DFT results

DFT-r2SCAN run on Ba3Pd2Ga3 in Cmcm finished: average partial charge on barium by Bader partitioning = 1.13 e, average partial charge on palladium by Bader partitioning = -1.07 e, average partial charge on gallium by Bader partitioning = -0.42 e
DFT-r2SCAN run on Mg2NiPt in I4/mmm, #139 finished: plasma frequency = 6.40 eV, r.m.s. Fermi speed = 9.85 ×10⁵ m/s, ρ_0 × λ = 12.1 ×10⁻¹⁶ Ω m², minimum unscreened plasma frequency = 5.81 eV, highest plasma frequency ω_p in any direction = 7.43 eV, figure of merit ρλ along the optimal transport axis = 8.50 ×10⁻¹⁶ Ω m²
DFT-r2SCAN run on NaAlSeS in I212121, #24 finished: magnitude of the S quadrupole coupling constant = 11.5 MHz, S NQR frequency ν_NQR (highest line) = 6.44 MHz
DFT-r2SCAN run on SrAgGa3 in I4mm, #107 finished: 4d-projected local density of states at the Fermi level per eV per strontium atom = 0.33, 4d-projected local density of states at the Fermi level per eV per silver atom = 0.061, 4s-projected local density of states at the Fermi level per eV per gallium atom = 0.064, 4p-projected local density of states at the Fermi level per eV per gallium atom = 0.32
DFT-r2SCAN run on Ba2SrAu2 in P4/mbm, #127 finished: density of states at the Fermi level = 0.71 per eV per atom
r2SCAN+rVV10 run on Sr6Te3Se2S in C2/m, #12 finished: atomic volume = 33.0 A^3/atom
DFT-r2SCAN run on RuIrGa2 in P4/mmm finished: 4d-projected local density of states at the Fermi level per eV per ruthenium atom = 0.46, 5d-projected local density of states at the Fermi level per eV per iridium atom = 0.26, 4s-projected local density of states at the Fermi level per eV per gallium atom = 0.028, 4p-projected local density of states at the Fermi level per eV per gallium atom = 0.094
DFT-r2SCAN run on Ti6InSn in Amm2, #38 finished: atomic volume = 18.1 A^3/atom
r2SCAN+rVV10 shifted to the HSE06 gap run on RbKGeSeS2 in C2/m, #12 finished: n(0) = 1.99, high-frequency dielectric constant ε_∞ = 3.95, index of refraction at 589 nm = 2.06, long-wavelength refractive-index anisotropy = 0.146, refractive-index anisotropy at 589 nm = 0.172, reciprocal dispersive power = 18
DFT-r2SCAN run on La21Mn8C12Bi7 in Fm-3m, #225 finished: imaginary part of the dielectric constant due to interband transitions at 0.5 eV = 30, imaginary part of the dielectric constant due to interband transitions at 0.75 eV = 23, imaginary part of the dielectric constant due to interband transitions at 1 eV = 17, imaginary part of the dielectric constant due to interband transitions at 1.25 eV = 18, imaginary part of the dielectric constant due to interband transitions at 1.5 eV = 15, imaginary part of the dielectric constant due to interband transitions at 2 eV = 11
r2SCAN+rVV10 run on NH4HCO2 in Pc, #7 finished: formation energy relative to the convex hull = 56 meV atom⁻¹, cohesive energy = 4.07 eV atom⁻¹, volumetric mass density = 1.39 g/cm^3
DFT-r2SCAN run on Mn2Pd3 in I4/mmm finished: G-modulus = 63.1 GPa, Young's modulus E = 166 GPa, Poisson coefficient = 0.31, volumetric mass density = 9.65 g/cm^3, bulk modulus under hydrostatic loading = 147 GPa, universal anisotropic index = 1.0